First-principles data

formula & case & functional & remark & bond length Cl-Ti [Å] & height above the adsorbate-free surface's top heavy atom [Å] \\
\hline
fluorinated wurtzite ZnO(101̄0) with 11.9 F per nm² & Cl atom (in Cl3Ti; bonded to Ti; one of 2 alike) of reacted TiCl4 (split into Cl3Ti (on F, O and Zn) and Cl (on Zn)), surface coverage 0.75 nm⁻² & r2SCAN+rVV10 & the surface is metastable, as it has a lower form; other products may be lower & 2.18 & 1.8 \\